DFT results

Within r2SCAN meta-GGA, dilute O replacing N in Ta4N5 (space group I4/m) is found to have a solution enthalpy at the solid solubility limit of 1.31 eV and a volume change ΔV of 1.1 Å³ per solute atom.
Within r2SCAN meta-GGA, an isolated V impurity in Heusler MnCo2Si (space group Fm-3m) (remark: it replaces Mn) is found to have a solution enthalpy at the solid solubility limit of -0.11 eV, a volume change ΔV of 2.2 Å³ per solute atom and an impurity magnetic moment of -0.2 μ_B.
An isolated Cu impurity in hexagonal ZrP (space group P63/mmc) was studied in r2SCAN meta-GGA (remark: it replaces Zr), where its solution enthalpy at the solid solubility limit equals 0.87 eV and its volume change ΔV equals 1.4 Å³ per solute atom.
Within r2SCAN meta-GGA, an isolated Sc impurity in orthorhombic RuSrO3 (remark: it replaces Ru) is found to have a solution enthalpy at the solid solubility limit of -0.05 eV and a volume change ΔV of 4.7 Å³ per solute atom.
Within r2SCAN meta-GGA, a dilute Ir solute in MnAl12 (space group Im-3) (remark: it replaces Mn) is found to have a solution enthalpy at the solid solubility limit of 0.56 eV, a volume change ΔV of -1.1 Å³ per solute atom and an impurity magnetic moment of 0.1 μ_B.
Within r2SCAN meta-GGA, an isolated Co impurity in tetragonal W5Si3 (remark: it replaces Si) is found to have a solution enthalpy at the solid solubility limit of 0.14 eV and a volume change ΔV of -0.9 Å³ per solute atom.
An isolated Sc impurity in Sn2Mn3 (space group Pnma) was studied in r2SCAN meta-GGA (remark: it replaces Mn), where its solution enthalpy at the solid solubility limit equals 0.67 eV, its volume change ΔV equals 13.1 Å³ per solute atom and its impurity magnetic moment equals -0.2 μ_B.
An isolated As impurity in ordered TiGe0.25Si1.75 (space group I212121) was studied in r2SCAN meta-GGA (remark: it replaces Ge), where its solution enthalpy at the solid solubility limit equals 0.19 eV and its volume change ΔV equals -0.5 Å³ per solute atom.
Within r2SCAN meta-GGA, an isolated As impurity in Ru5TaZr2Si2 (space group P4/mbm) (remark: it replaces Si) is found to have a solution enthalpy at the solid solubility limit of 1.10 eV and a volume change ΔV of 3.5 Å³ per solute atom.
Within r2SCAN meta-GGA, a dilute Ta solute in NbMn2 (space group P63/mmc) (remark: it replaces Nb) is found to have a solution enthalpy at the solid solubility limit of -0.01 eV and a volume change ΔV of -1.4 Å³ per solute atom.
An isolated W impurity in hexagonal Ta2N (space group P-31m) was studied in r2SCAN meta-GGA (remark: it replaces Ta), where its solution enthalpy at the solid solubility limit equals 1.04 eV and its volume change ΔV equals -1.6 Å³ per solute atom.
Within r2SCAN meta-GGA, an isolated Mn impurity in orthorhombic SnAg3 (remark: it replaces Ag) is found to have a solution enthalpy at the solid solubility limit of 0.19 eV, a volume change ΔV of -1.3 Å³ per solute atom and an impurity magnetic moment of 4.2 μ_B.
Within r2SCAN meta-GGA, an isolated Ca impurity in Au2SrSi2 (space group I4/mmm) (remark: it replaces Sr) is found to have a solution enthalpy at the solid solubility limit of 0.09 eV and a volume change ΔV of -4.4 Å³ per solute atom.
Within r2SCAN meta-GGA, an isolated Al impurity in Re3As7 (space group Im-3m) (remark: it replaces As) is found to have a solution enthalpy at the solid solubility limit of -0.61 eV and a volume change ΔV of -3.7 Å³ per solute atom.
An isolated P impurity in inverse Heusler CoFe2Ge was studied in r2SCAN meta-GGA (remark: it replaces Ge), where its solution enthalpy at the solid solubility limit equals 0.36 eV and its volume change ΔV equals -4.2 Å³ per solute atom.
Within r2SCAN meta-GGA, an isolated Mn impurity in Ga4Cu9 (space group P-43m) (remark: it replaces Cu) is found to have a solution enthalpy at the solid solubility limit of 0.33 eV, a volume change ΔV of 3.9 Å³ per solute atom and an impurity magnetic moment of 3.8 μ_B.
Within r2SCAN meta-GGA, an isolated Ga impurity in Sc5Ge3 (space group P63/mcm) (remark: it replaces Ge) is found to have a solution enthalpy at the solid solubility limit of -0.06 eV and a volume change ΔV of 2.0 Å³ per solute atom.
A dilute Ag solute in HfGe2 (space group Cmcm) was studied in r2SCAN meta-GGA (remark: it replaces Ge), where its solution enthalpy at the solid solubility limit equals 0.24 eV and its volume change ΔV equals -0.5 Å³ per solute atom.
An isolated Mn impurity in delta-Sb2Te was studied in r²SCAN+rVV10 (remark: it replaces Sb), where its solution enthalpy at the solid solubility limit equals -0.12 eV, its volume change ΔV equals -12.6 Å³ per solute atom and its impurity magnetic moment equals 4.4 μ_B.
Within r2SCAN meta-GGA, an isolated Al impurity in Ti3SiC2 (space group P63/mmc) (remark: it replaces Si) is found to have a solution enthalpy at the solid solubility limit of -0.07 eV and a volume change ΔV of 2.8 Å³ per solute atom.
Within r2SCAN meta-GGA, an isolated Fe impurity in η-Sn4Au (space group Ccce) (remark: it replaces Au) is found to have a solution enthalpy at the solid solubility limit of 0.50 eV, a volume change ΔV of -10.7 Å³ per solute atom and an impurity magnetic moment of 2.4 μ_B.
A dilute Al solute in HfTe5 (space group Cmcm) was studied in r²SCAN+rVV10 (remark: it replaces Hf), where its solution enthalpy at the solid solubility limit equals 1.47 eV and its volume change ΔV equals 2.1 Å³ per solute atom.
An isolated Si impurity in rhombohedral MoB2 was studied in r2SCAN meta-GGA (remark: it replaces B), where its solution enthalpy at the solid solubility limit equals 1.15 eV and its volume change ΔV equals 7.1 Å³ per solute atom.
Within r2SCAN meta-GGA, a dilute Ir solute in TiV3N4 (space group Pm-3m) (remark: it replaces V) is found to have a solution enthalpy at the solid solubility limit of 3.62 eV and a volume change ΔV of 3.5 Å³ per solute atom.